{"formula": "one H2S molecule on free-standing monolayer 1H-MoS2 with a vacancy of one Mo and all its six S neighbours", "xc": "HSE06-D3(BJ) on r2SCAN+rVV10 geometries", "remark": "r2SCAN+rVV10 missed its lab check on the few such cases measured; the empty opening is metastable; one such state, which may not be the lowest", "E(dissociated, chemisorbed) − E(free gas + sheet) [eV]": -4.05}